Q: What does HSE06 give for the Ti_Hf–O_i center in monoclinic hafnium oxide [P21/c, No. 14] (charge -1, spin 1/2, about C1 symmetry, nucleus: O with 3 Hf at 2.04 to 2.15 Å, 2.53 Å from the atom with the most spin) (remark: this charge is never the stable one)?
A: The ¹⁷O A-tensor eigenvalue of smallest magnitude is -1.89 MHz, the ¹⁷O HFC principal value Aii (second largest in magnitude) is -1.95 MHz, the oxygen-17 hyperfine interaction tensor eigenvalue farthest from zero is -19.1 MHz and the core spin-polarisation contribution to A_iso(¹⁷O) is 4.55 MHz.

Q: What does HSE06 give for O vacancy with added S near the amorphous HfO2/amorphous InGaZnO4 interface (z = 5.7 Å into amorphous HfO2, with z = 0 at interface 1) (remark: one site in one model; the passivant doesn't stay bonded at the defect; its depth differs with its charge)?
A: The integrated spin density in charge state +4 is 0.00 μ_B, the d_min of the S atom (bond to O, q = +4) is 1.631 Å and the IAO charge of the S atom, charge state +4 is 0.71 e.

Q: What does harmonic transition-state theory on rev-vdW-DF2 give for bond cleavage in (CH3)3CNH2* yielding CH3C(CH2)(CH3)NH2* and H* on the (111) facet of Ir after preadsorption of 1.9 C5H4Et per nm² (periodic surface cell of 1.61 square nanometres) (remark: this method missed its lab check on clean surfaces' barriers; any barrier to entering the layer is left out; may be too fast, as any rise to the separated fragments isn't counted)?
A: The log10 of the reactive uptake coefficient at 300 °C, excluding site blocking by the layer is -1.4.

Q: What does r²SCAN+rVV10 give for initially bare Ag(111), after adsorbing 10.4 S per nm² (0.86 nm² cell) (remark: a rebuilt layer, which a real surface needn't reach; from a provisional projection)?
A: The initial (pre-modification) average ICOHP of the surviving Ag–Ag back bonds of a lifted surface Ag that gains 2 S from the added atoms is -0.65 eV and the average ICOHP per intact back bond to Ag on the modified surface (raised surface Ag coordinated by 2 added S) is -0.34 eV.